First-principles data

HSE06 on r2SCAN geometries run on a-InGaZnO4 at a low density of 5.24 g/cm³, O atom (bonded to 2 In and 2 Zn; 3.08 Å from the defect) at interstitial H (charge -1; as H on metal; nearest metals In at 1.8 Å, In at 2.9 Å, Zn at 3.3 Å, In at 3.4 Å and Zn at 3.5 Å) (remark: such values missed their lab check; a learned potential made the glass; usually not the lowest form at this charge) finished: quadrupole coupling C_Q of ¹⁷O = 2.01 MHz